Computed values

r2SCAN+rVV10 run on amorphous Al2O3 with 7.2 OH per nm², reaction O-H* + MoO2Cl2 → O-MoO2Cl* + HCl at a full inhibitor layer of CF3C2H4SH (bound by CF3C2H4SH + OH* → C3H4SF3* + H2O; 2.7 per nm²), 1.11 nm² cell (remark: not checked against measurements; an unconfirmed saddle; one patch of a glass that a learned potential made; the slab has a lower form) finished: apparent activation energy relative to the separated reactants = -0.10 eV, activation barrier from the adsorbed state = 1.23 eV
rev-vdW-DF2 run on α-cristobalite SiO2(101) with a single-silanol density of 4.9 nm⁻², band of the O-H stretch of hydrogen-bonded OH bonded to Si (the lower in wavenumber of 2 such; one mode per cell) at the reacting site after the step O-SiH3* + H2O → O-SiH2(OH)* + H2 (earlier: SiH3(NiPr2) binds at O-H and loses NiPr2 as HNiPr2), in-plane cell area of 1.6 nm² (remark: such values missed their lab check in r2SCAN+rVV10; the product may have lower forms) finished: harmonic normal-mode frequency = 3285 cm^-1
r2SCAN+rVV10 run on Al0.83Sc0.17N (wurtzite), Lu content 2.08% of cation sites, zero stress, one Al39Sc8LuN48 special quasirandom structure (SQS) finished: c-axis longitudinal speed of sound under open-circuit conditions = 9.51 km/s
transition-state theory on r2SCAN+rVV10 with PBEsol's prefactor run on Mo adatom on Mo(100) (remark: this method missed its lab check on barriers; the search for paths was incomplete; a lower route may have been missed; a saddle lies slightly off the traced path; probably depends on the cell's size; the slab's magnetism may be an artefact; the prefactor is assumed, and may be tenfold off) finished: exchange rate per path with a surface atom at 25 °C = 2.9e-14 s⁻¹, exchange rate per path with a surface atom at 100 °C = 5e-09 s⁻¹, exchange rate per path with a surface atom at 250 °C = 0.0046 s⁻¹, exchange rate per path with a surface atom at 400 °C = 9.4 s⁻¹
r2SCAN + Boltzmann transport with electron-phonon scattering run on Cu3Ti-type SnCu3, axes a < c < b (remark: this method missed its lab check) finished: ρph along the a axis at 295 K = 5.40 μΩ·cm, b-axis phonon-limited resistivity at 295 K = 6.16 μΩ·cm, electron-phonon resistivity at 295 K along [001] = 6.89 μΩ·cm, electron-phonon resistivity ρe-ph at 295 K (inverse of the orientationally averaged conductivity) = 6.09 μΩ·cm, carrier mean free path of the electrons at 295 K, as the ρλ product over the electron-phonon resistivity = 15.9 nm
r2SCAN+rVV10 run on isolated slab with 6 metal-atom layers built from bulk ferroelectric Pca21 ZrO2 in the (100) orientation, polar axis c, 1×2 cell, bare, doped with 1 La for Zr and 1 interstitial H per 51 Å² cell, dopants in the second cation layer (remark: not checked against measurements; includes a move of the H to the surface; the k-mesh can miss a band edge) finished: IP (surface near the dopants) = 6.00 eV, ionization energy I of the face farther from the dopants = 7.58 eV, electron affinity (EA) at the face closest to the dopants = 2.23 eV, electron affinity χ on the far side of the film = 3.82 eV, calculated band gap (counting any surface states) = 3.77 eV
r2SCAN ΔSCF on r2SCAN+rVV10 geometries run on bare non-crystalline InGaZnO4, C atom (in CH3Zn; bonded to 3 H and Zn) of reacted ZnMe2 (split into CH3Zn (on O) and CH3 (on In)), coverage = 0.86/nm2 (remark: its lab check passed, but had no case like this; one small patch, and a learned potential made the glass; other products may be lower) finished: C 1s binding energy (referenced to the vacuum level of the adsorbate-free surface, calibrated to one measured line) = 288.81 eV
LAK on r2SCAN geometries run on amorphous 4:1:1 indium-gallium-zinc oxide, O atom (bonded to 3 In; 1.95 Å from the defect) at interstitial H (charge +1; as a hydroxyl; nearest metals In at 2.7 Å, In at 2.7 Å, In at 2.8 Å, In at 3.0 Å and In at 3.1 Å) (remark: such values missed their lab check; a learned potential made the glass; the structure isn't a minimum in HSE06; includes a lasting rearrangement of the glass) finished: ¹⁷O NMR quadrupolar coupling parameter C_Q = 4.06 MHz
harmonic transition-state theory on RPBE//rev-vdW-DF2 run on Ti(NH3)F4(a) → Ti(NH3)F3(a) + F(a) on TiN(100)-N/Ti finished: log10 kf(200 °C) in s⁻¹ = -4.0, log10 kf(300 °C) in s⁻¹ = -1.2, log10 kf(400 °C) in s⁻¹ = 0.7
r2SCAN run on amorphous 1:1:4 indium-gallium-zinc oxide, O atom (bonded to 2 In and 2 Zn; 3.62 Å from the defect) at interstitial H (charge -1; as a hydroxyl; nearest metals Ga at 2.5 Å, Zn at 2.6 Å, Zn at 2.6 Å, In at 2.6 Å and Zn at 2.7 Å) (remark: not checked against measurements; a learned potential made the glass; it may ionize in a larger cell; metals trap two of the electrons, and in HSE06 such forms are almost never as stable as charge +1; without the cell's charged background, about 0.2 eV higher per unit of positive charge; with the core hole its sign may differ) finished: initial-state contribution to the O 1s binding energy shift from the average over O atoms in the defect-free film = 0.70 eV, O 1s binding energy shift in the initial-state approximation, relative to the same atom without the defect = -0.08 eV
ωB97M-V/C-PCM//B3LYP-D4 run on the aqueous cleavage of the Ge-Ge bond of GeH(GeH3)2-GeH3 (a cluster model of germanium) by water, 3 further explicit waters, in pure water, direct path with no adduct (remark: this method missed its lab check; the change with temperature is unreliable; rough, as its top isn't a saddle; ωB97M-V's barriers for Ge and SiGe are far above those from measured etch rates) finished: common logarithm of the transition-state theory (TST) rate per bond per second in pure water at 80 °C = -19.1, common logarithm of the transition-state theory (TST) rate per bond per second in pure water at 160 °C = -14.4
LC-ωPBE-D3(BJ)/SMD//B3LYP-D4 run on the aqueous reaction S(O)2(OH)(OOH) + GeH2(GeH3)2 → H2SO4 + GeH2(GeH3)(OGeH3), undissociated molecules at 1 mol/L in pure water, no explicit solvent (remark: checked against only a few measurements) finished: reaction Gibbs energy ΔrG at 25 °C = -365.4 kJ/mol
HSE06 on r2SCAN geometries run on amorphous 1:3:6 indium-gallium-zinc oxide, hydroxyl's O at an O vacancy holding two H (charge +2) (remark: such values missed their lab check; a learned potential made the glass; some sites aren't minima in HSE06; some sites include a lasting rearrangement of the glass) finished: mean magnitude of the ¹⁷O quadrupolar coupling constant C_Q over 4 sites = 6.18 MHz, minimum magnitude of the ¹⁷O quadrupolar coupling constant C_Q over 4 sites = 4.42 MHz, ¹⁷O C_Q magnitude (max of 4 sites) = 7.56 MHz, variability (1 SD) in the magnitude of the ¹⁷O QCC (C_Q) across 4 sites = 1.45 MHz
transition-state theory on r2SCAN+rVV10 run on lone Ir adatom at an A-type step edge on the Ir(111) surface (remark: this method missed its lab check on barriers) finished: adatom jump rate per path on the terrace at 25 °C = 1.8e+06 s⁻¹, adatom jump rate per path on the terrace at 100 °C = 3.2e+07 s⁻¹, adatom jump rate per path on the terrace at 250 °C = 8.1e+08 s⁻¹, adatom jump rate per path on the terrace at 400 °C = 4.9e+09 s⁻¹
HSE06 on r2SCAN geometries run on amorphous InZnO_x (In/Zn = 1/1), O atom (of a hydroxyl; neighbours In at 2.12 Å (which has 5 O), In at 2.16 Å (5 O), Zn at 2.46 Å (5 O); H at 1.040 Å; 1.04 Å from the defect) at interstitial H (charge +1; as a hydroxyl; nearest metals Zn at 2.4 Å, In at 2.5 Å, Zn at 2.6 Å, In at 2.7 Å and Zn at 2.7 Å) (remark: such values missed their lab check; a learned potential made the glass; includes a lasting rearrangement of the glass) finished: ¹⁷O NMR quadrupolar coupling parameter C_Q = 3.57 MHz, EFG asymmetry parameter η = 0.34
rev-vdW-DF2 run on the reaction CH3CH2C(O)CHCCHC* + O* → CH3CHC(O)CHCCHC* + OH* on Ru(0001) (remark: this method missed its lab check; the barrier may be too low, as DFT didn't follow the whole path) finished: ΔE‡ from the separately adsorbed reactants = 1.25 eV